DFT results

Formula  Space group  System  Method  Result
rhombohedral BiAlO3  R3c, #161  under biaxial strain of +2% in the (0001) plane  PBEsol  energy relative to the unstrained cell 10.71 meV/atom; mean in-plane stress, positive in tension 7.569 GPa
InGaAs2  Cm, #8  uniaxially strained by +1.6% along [010]  PBEsol  energy relative to the unstrained cell 1.481 meV/atom; uniaxial stress, positive in tension 1.196 GPa
In3GaP3As  Pmm2, #25  under biaxial strain of +2.4% in the (001) plane  PW91  energy relative to the unstrained cell 7.789 meV/atom; mean in-plane stress, positive in tension 1.997 GPa
iron (Fe)  Fm-3m, #225  under biaxial strain of +3% in the (110) plane  MACE-MPA-0 (machine-learned potential)  energy relative to the unstrained cell 4.286 meV/atom; mean in-plane stress, positive in tension 0.992 GPa
WMoS2Se2  P3m1, #156  [11-20], [0001] shear strain component = +3.6%  SevenNet-l3i5+D3(BJ) (machine-learned potential)  energy relative to the unstrained cell 0.626 meV/atom; shear stress 0.265 GPa
Ag3Cu2NiSn2  Pmm2, #25  under biaxial strain of -0.75% in the (001) plane  MACE-MPA-0 (machine-learned potential)  energy relative to the unstrained cell 0.564 meV/atom; mean in-plane stress, positive in tension -0.715 GPa
ScInO3  R32  +3% biaxial strain in the (0001) plane, other dimensions held  PBEsol  energy relative to the unstrained cell 28.10 meV/atom; mean in-plane stress, positive in tension 11.95 GPa
β-tridymite silicon dioxide  -  +1.6% (10-10) biaxial strain, out-of-plane dimension fixed  PBE  energy relative to the unstrained cell 8.654 meV/atom; mean in-plane stress, positive in tension 4.951 GPa
Ga3AlP2As2  Cm, #8  uniaxially strained by +1.5% along [001]  PBE+D3(BJ)  energy relative to the unstrained cell 1.866 meV/atom; uniaxial stress, positive in tension 1.820 GPa
InGa2AlO6  Cm, #8  under biaxial strain of -0.8% in the (001) plane  PBEsol  energy relative to the unstrained cell 1.540 meV/atom; mean in-plane stress, positive in tension -2.432 GPa
Pd3Ni3Mn2N2  P4mm, #99  uniaxially strained by -1.6% along [001]  SevenNet-l3i5 (machine-learned potential)  energy relative to the unstrained cell 2.025 meV/atom; uniaxial stress, positive in tension -3.384 GPa
CaPdF6  R-3, #148  -3% (0001) biaxial strain, out-of-plane dimension fixed  PBEsol  energy relative to the unstrained cell 5.554 meV/atom; mean in-plane stress, positive in tension -1.443 GPa